Simulation summary

| Crystal | Symmetry | Case | Method | Remark | Result | lab value |
|---|---|---|---|---|---|---|
| Ta3SbN4O4 | Cm | - | r2SCAN | - | crystal density 7.998 g/cm3; average nearest-neighbour interatomic distance 1.946 Å; Sb–neighbour distance averaged over the 6 closest atoms 2.033 Å | - |
| Ga6As5Sb | P1 | neutral Sb-on-As antisite (site 3 of 5), 24-atom cell, from the pure elements | PBEsol | - | defect formation energy 0.46 eV | - |
| Ge₂CO₂ | I4̄m2 | 2D form, 2 layers | PBEsol+D3(BJ) | - | CBM effective mass 0.31 mₑ | - |
| CdI2-type SnSe₂ | - | 2D form, 3 layers | PBE+D3(BJ) | - | E_vac − E_CBM 5.26 eV | SnSe2 (P-3m1): electron affinity 5.18 eV (n-type) |
| PtPd2Hg | C2/m | (010) surface, 4.4 Å film | vdW-DF-C09 | - | work function 4.56 eV | - |
| Mo₃SnS₈ | P6̄m2 | neutral S vacancy (site 3 of 4), 36-atom cell, from the pure elements | MACE-MPA-0 (machine-learned potential) | doubtful: it includes the strain energy of another functional's geometry | defect formation energy 2.60 eV | - |
| RhAg | P4/mmm | - | optB86b-vdW | - | net magnetic moment μ 0.31 μB/atom | - |
| ZrHfSi₂ | Pmn2₁ | (100) slab, 7.5 Å film | PBEsol | - | average nearest-neighbour interatomic distance 2.536 Å; geometric slab thickness excluding atomic radii 5.785 Å; minimum distance between any two atoms 2.401 Å | - |
| AlNbHfC | P3̄m1 | N substitutional on C (next to 6 Hf), 1 in 8 | r2SCAN | - | DOS near EF (about ±0.4 eV) 0.322 states/eV per atom | - |
| 3R-MoSSe | R3m | 2D form, 2 layers | r2SCAN+rVV10 | doubtful | E_vac − E_CBM 5.14 eV | - |
| SnSb₂Te₄ | R3̄m | 2D form, 1 layer | r2SCAN+rVV10 | - | E_vac − E_CBM 4.18 eV | - |
| Td-WTe₂ | - | - | PBE+D3(BJ) | - | ΔHf -0.09 eV/atom | formation enthalpy -38 kJ/mol (single crystal, 298.15 K, fluorine combustion calorimetry) |
| HgCdSSe | R3m | (112̄0) slab, 8.6 Å film | HSE06 | - | VBM depth below vacuum 6.23 eV | - |
| Bi₂Sb₂SeTe₅ | C2/m | - | PBEsol+D3 | doubtful: it includes the strain energy of another functional's geometry | ΔHf -0.17 eV/atom | - |
| CdPdO2 | Pmna | (110) surface, 5.3 Å film | LDA | doubtful: it includes the strain energy of another functional's geometry | E_surf 1.27 J/m^2 | - |
| NiPtGeSi | P2₁/m | (010) slab, 3.5 Å film | LDA | doubtful: it includes the strain energy of another functional's geometry | E_surf 1.53 J/m^2 | - |
| TiSiC₂ | R3m | (112̄0) slab, 9.6 Å film | LAK | - | VBM depth below vacuum 4.43 eV | - |
| WO₃ | P2₁/c | N substitutional on O (site 2 of 3), 8.33% N | vdW-DF-cx | - | computed maximum gap around the Fermi energy 0.378 eV; computed electronic gap between occupied and empty levels 0.000 eV | undoped WO3 (phase not stated): band gap 2.7 eV (indirect, approximate) |
| WHfN₂ | P6̄m2 | - | PBE | - | DOS near EF (about ±0.4 eV) 0.180 states/eV per atom | - |
| SnTiSe₄ | P2/m | P substitutional on Se (next to 1 Sn and 2 Ti), 1 in 16 | r2SCAN+D3(BJ) | - | ΔE_sub 1.54 eV | - |
| LiHgTe | Pnma | (100) slab, 15.7 Å film | r2SCAN | doubtful: the cells may differ in a second way, such as a distortion that only some of them made, so their differences needn't come from the stated change | work function 4.92 eV | - |
| Sn₂GeS₂Se₄ | - | neutral Sn-on-Se antisite (site 3 of 4) in a sheet, 27-atom cell | r2SCAN | - | VBM depth below vacuum 4.95 eV | - |
| AlAg | R3̄m | - | EAM (force field) | doubtful: it relaxed to a cell whose proportions differ from the given one's by over 8% | V/N 16.6 Å3/atom | - |
| hcp Ni | P6₃/mmc | (0001) slab, 16.1 Å film | WC | - | DOS near EF (about ±0.2 eV) 1.984 states/eV per atom; spin polarization near EF -82.66 %; largest single-site spin moment (m_max) 0.692 μB | - |